reaction Ir(EtCp)(cod)* → Ir(EtCp)* + cod* on Ir(211) precovered with 7.7 O per nm², 1.82 nm² cell, cod: 1,5-cyclooctadiene
functional: rev-vdW-DF2
Ir-C distance in the transition state (breaking bond): 2.81 Å
magnitude of the transition state's imaginary frequency (rigid slab): 55 cm-1
net Bader charge on the adsorbate in the transition state: 1.44 e
zero-point correction to the forward barrier: -0.04 eV